First-principles data

Ni2SeS3, neutral Se vacancy in a sheet, 36-atom cell, from the pure elements by OFR2 (remark: doubtful: it includes the strain energy of another functional's geometry) -> defect formation energy 0.72 eV
PtLaSiGe (Amm2, orthorhombic) by DFT (PBEsol) -> average volume per atom 19.9 A^3/atom
Ba5Al5P (P-6m2), Y substituting for Ba (9-fold site), 1 in 15 by DFT (PBEsol) -> density of electronic states g(E) within roughly 0.4 eV on either side of the Fermi level 0.472 states/eV per atom
RhIrTi2 (Cmcm, orthorhombic) by hybrid DFT (HSE06) -> calculated energy gap 0.00 eV
Zn3Au3Ca (P6_3/m, hexagonal), (11-20) surface, 8.3 Å thick by DFT-LDA -> work function Φ 3.90 eV
AlIn3AsSb3 (Amm2, orthorhombic), Ge_As defect, 1 out of 4 by DFT (PBEsol) -> substitution energy 0.94 eV
La8Ru3Pt2 (P-1), neutral Pt-on-La antisite (site 2 of 4), 26-atom cell by hybrid DFT (HSE06) -> density of electronic states g(E) within roughly 0.4 eV on either side of the Fermi level 0.490 states/eV per atom
NiAgCu2 (R3m), (11-20) surface, 6.6 Å film by DFT (r2SCAN) (remark: doubtful: it includes the strain energy of another functional's geometry) -> surface energy γ 1.39 J/m2
Ir5Mo4Mg (P4/mmm, tetragonal), (110) surface, 7.8 Å thick by HSE03 -> calculated energy gap 0.00 eV
beta-cristobalite silica (I-42d, tetragonal), Re_Si defect, 1 out of 16 by r2SCAN+D3(BJ)-ATM -> net spin magnetic moment per cell 1 μB, maximum spin magnetic moment on a single atom 0.543 μB
PdK2Se2 (Cmc2_1, orthorhombic) by DFT (PBEsol) -> bulk modulus 30 GPa
CaAg3In (I4mm), (100) surface, 6.2 Å film by hybrid DFT (HSE06) (remark: doubtful: it includes the strain energy of another functional's geometry) -> surface energy γ 0.75 J/m2